Simulation summary

Formula  Space group  Case  Method  Result
FeCo₂PdNi₄  P4̄m2  -  r2SCAN  volume 11.4 Å³/atom
Ag₃SbO₄  P4̄3n  -  LDA  calculated band gap 0.00 eV
BaCaCu₈P₄  C2/m  -  rMS-RPBEl  density of states within about 0.4 eV of the Fermi level 0.348 states/eV per atom
VPt₂Te₆  P3̄m1  -  PBEsol+SOC  density of states within about 0.2 eV of the Fermi level 0.529 states/eV per atom; largest spin moment on one atom 1.803 μB; largest orbital moment on one atom, in size 0.083 μB
TiVCu  Cmmm  -  PBEsol  bulk modulus 152 GPa
HgMnTe₂  P3m1  on the lattice of HgZnTe2  LDA  net magnetic moment 1.16 μB/atom
Ag₂CdGeSSe₃  P1  -  HSE06  calculated band gap 1.04 eV
RbTlHg2Sb2  P-3m1  -  MACE-MPA-0+D3(BJ) (machine-learned potential)  lowest optical phonon at the zone centre (negative if imaginary) 20.10 cm⁻¹
LiAgC₂  P6̄m2  -1.5% biaxial strain in the (0001) plane  HSE06  calculated smallest direct gap 3.362 eV; hole mass (harmonic mean over directions) 1.206 m_e; energy relative to the unstrained cell 1.582 meV/atom; mean in-plane stress, positive in tension -0.858 GPa
Sn₂GePb  I4̄2d  -  r2SCAN  volume 33.3 Å³/atom
Ta₃MnIr₄  Cmmm  -  PBEsol  formation energy -0.54 eV/atom
C₄H₁₂CuN₂O₄  P2₁/c  -  DD-r²SCANH  net magnetic moment 0.04 μB/atom